DFT results

We ran DFT (r2SCAN) on As1 Pa2 S1 [P4/mmm] (remark: the magnetic order is undecided) and found that its net moment is 0.19 μB per atom.
When the (101) surface of NbVAs2 [P21/m] is calculated with DFT (r2SCAN), the work function is 4.83 eV.
We ran DFT (r2SCAN) on Al3 B2 [R-3m] and found that its net moment is 0.00 μB per atom.
We ran DFT (r2SCAN) on Al1 Mo3 N5 [P2/c] and found that its largest atomic moment is 0.83 μB, its magnetisation is 0.00 T and its size of the spin polarisation at Fermi level is 0.00 %.
We ran DFT (r2SCAN) on Ba1 Bi1 F1 S2 [Pmn2_1] and found that its electronic permittivity by r2SCAN is 7.18.
We ran DFT (r2SCAN) on Al1 Co3 Ni1 Si3 [P2_1] and found that its energy of formation is -0.51 eV per atom.
When O2 Sn3 [C2] is calculated with r2SCAN+rVV10, the density is 6.00 g/cm³, the energy above competing phases is 72 meV/atom, the cohesive energy is 4.32 eV/atom and the states at Fermi level is 0.02 per eV per atom.
We ran DFT (r2SCAN) on La1 Mg1 O4 Y1 [P2_1/c] and found that its energy of formation is -3.41 eV per atom.
We ran DFT (r2SCAN) on a (10-12)-oriented Al1 La1 Pt1 surface [P-6m2] and found that its surface energy is 1.03 J/m².
We ran DFT (r2SCAN) on As5 Ba2 La2 Nb1 [I4/mmm] and found that its volume is 29.7 Å³ per atom.
We ran DFT (r2SCAN) on Al4 Mg2 N8 Si1 Zr1 [Pm] and found that its shear modulus is 114 GPa and its Young's modulus is 286 GPa.
When Ag2 Al1 F6 [Pnnn] is calculated with DFT (r2SCAN), the computed band gap is 0.05 eV.
When CoWO3(SeO4) [P-1] is calculated with r2SCAN+U+rVV10, the net moment is 0.00 μB per atom.
When Hg1 Ni1 Se2 [R-3m] is calculated with r2SCAN+rVV10, the energy of formation is -0.25 eV per atom.
We ran hybrid DFT (HSE06) on B8 O3 S6 [P321] and found that its computed least direct gap is 3.93 eV.
We ran DFT (r2SCAN) on Ca1 O4 Ru1 [P-1] and found that its computed band gap is 0.96 eV.
We ran DFT (r2SCAN) on the (211) surface of NaWO3 [Pm-3m] and found that its surface energy is 1.45 J/m².
When Hf1 O5 Pd2 [Pm] is calculated with DFT (r2SCAN), the computed band gap is 0.00 eV.
When F1 Mn1 O4 S1 [C2/c] is calculated with r2SCAN+U, the energy of formation is -1.89 eV per atom.
When As3 Co1 Mo2 [R-3m] is calculated with r2SCAN+rVV10 (remark: the magnetic order is undecided), the net moment is 0.00 μB per atom.
When a (02-21)-oriented Hf1 Mn2 Ti4 surface [R-3m] is calculated with DFT (r2SCAN), the surface energy is 2.02 J/m².
When BaMn2P2 [I4/mmm] is calculated with r2SCAN+rVV10, the density is 4.90 g/cm³, the energy above competing phases is -213 meV/atom and the cohesive energy is 4.31 eV/atom.
We ran DFT (r2SCAN) on Co3 Pd9 Te8 [C2] and found that its density is 8.53 g/cm³, its energy above competing phases is 75 meV/atom, its cohesive energy is 3.71 eV/atom and its states at Fermi level is 0.38 per eV per atom.
When As2 O7 Sr1 Tl2 [C2] is calculated with DFT (r2SCAN), the bulk modulus is 41 GPa.